First-principles data

CdS (space group P3m1), +1.5% biaxial strain in the (0001) plane; Stillinger-Weber (force field); strain energy 4.705 meV per atom; average in-plane stress (σxx + σyy)/2 (tensile > 0) 1.982 GPa
VNiSi (space group F-43m), +4.5% biaxial strain in the (111) plane; MACE-MPA-0 (machine-learned potential); strain energy 44.76 meV per atom; average in-plane stress (σxx + σyy)/2 (tensile > 0) 10.88 GPa
CdZnAl4O8 (space group F-43m), +1.5% uniaxial strain along [110]; MACE-MPA-0 (machine-learned potential); strain energy 1.447 meV per atom; axial stress under uniaxial loading (tensile positive) 3.009 GPa
Si2GeN4 (space group P1), +0.5% uniaxial strain along [010]; GFN1-xTB (tight binding); strain energy 0.187 meV per atom; axial stress under uniaxial loading (tensile positive) 1.004 GPa
HfWO4 (space group Pc), +1.2% shear strain between [001] and [010]; SevenNet-0 (machine-learned potential); strain energy 0.129 meV per atom; shear stress 0.349 GPa
Sb2GeO5 (space group Cmc2_1), +1.5% shear strain between [100] and [001]; MACE-MPA-0+D3(BJ) (machine-learned potential); strain energy 0.143 meV per atom; shear stress 0.211 GPa
WO3 (space group Im-3), +5.4% shear strain between [001] and [110]; PET-OMat-S (machine-learned potential); strain energy 9.454 meV per atom; shear stress 3.723 GPa
monoclinic silver orthovanadate, -1.5% biaxial strain in the (001) plane; PET-MAD-S 1.6 (machine-learned potential); strain energy 1.080 meV per atom; average in-plane stress (σxx + σyy)/2 (tensile > 0) -0.760 GPa
AlBNP (space group Cm), +1% uniaxial strain along [001], other dimensions held; DFT (r2SCAN); strain energy 1.020 meV per atom; axial stress under uniaxial loading (tensile positive) 2.860 GPa
Pt4Pd2Si3 (space group Amm2), +1.12% shear strain between [010] and [100]; PET-MAD-S 1.6 (machine-learned potential); strain energy 0.326 meV per atom; shear stress 0.647 GPa
In4Al2P3As3 (space group Pmm2), -1% biaxial strain in the (001) plane; PET-OMat-S (machine-learned potential); strain energy 1.440 meV per atom; average in-plane stress (σxx + σyy)/2 (tensile > 0) -0.901 GPa
tetragonal barium titanate (space group P4mm), +1% uniaxial strain along [001]; rigid-ion Morse (force field) (remark: doubtful); strain energy 0.512 meV per atom; axial stress under uniaxial loading (tensile positive) 1.268 GPa
Co2ZrSi2 (space group I4/mmm), -2% biaxial strain in the (110) plane; SevenNet-l3i5 (machine-learned potential); strain energy 10.96 meV per atom; average in-plane stress (σxx + σyy)/2 (tensile > 0) -6.568 GPa
Fe3Pt2Ni3 (space group Pmmm), +0.5% biaxial strain in the (010) plane; EAM (force field); strain energy 0.216 meV per atom; average in-plane stress (σxx + σyy)/2 (tensile > 0) 0.579 GPa
rock-salt silver chloride (space group Fm-3m), +1.5% shear strain between [001] and [110]; MACE-MPA-0 (machine-learned potential); strain energy 0.094 meV per atom; shear stress 0.090 GPa
CoNiGe2 (space group Pmc2_1), -2% biaxial strain in the (100) plane; CHGNet 0.3.0 (machine-learned potential); strain energy 2.540 meV per atom; average in-plane stress (σxx + σyy)/2 (tensile > 0) -1.471 GPa
Ti2Mo2C3 (space group R3m), +2% biaxial strain in the (0001) plane, other dimensions held; PET-OMat-S (machine-learned potential); strain energy 15.43 meV per atom; average in-plane stress (σxx + σyy)/2 (tensile > 0) 10.11 GPa
boron nitride (space group P-6m2), +3% uniaxial strain along [11-20], other dimensions held; GFN1-xTB (tight binding); strain energy 20.52 meV per atom; axial stress under uniaxial loading (tensile positive) 22.97 GPa
Rb3TaO8 (space group I-42m), +1.2% uniaxial strain along [100]; DFT (LDA); strain energy 0.433 meV per atom; axial stress under uniaxial loading (tensile positive) 0.985 GPa
BYNO (space group Fm-3m), +1.5% uniaxial strain along [111]; DFT (PBE); strain energy 1.638 meV per atom; axial stress under uniaxial loading (tensile positive) 2.385 GPa
2H-WTe2 (space group P63/mmc), +1.6% biaxial strain in the (0001) plane; rev-vdW-DF2 (remark: doubtful); strain energy 5.962 meV per atom
IGZO (space group R3m), +1.5% biaxial strain in the (0001) plane; DFT (r2SCAN); strain energy 4.585 meV per atom; average in-plane stress (σxx + σyy)/2 (tensile > 0) 4.034 GPa
Nb3Mo5N8 (space group Cm), -0.8% uniaxial strain along [100]; DFT (PBE); strain energy 0.922 meV per atom; axial stress under uniaxial loading (tensile positive) -3.179 GPa
EuPd2Ge2 (space group P4/nmm), +1.5% biaxial strain in the (110) plane, other dimensions held; PET-OMat-S (machine-learned potential); strain energy 5.421 meV per atom; average in-plane stress (σxx + σyy)/2 (tensile > 0) 2.841 GPa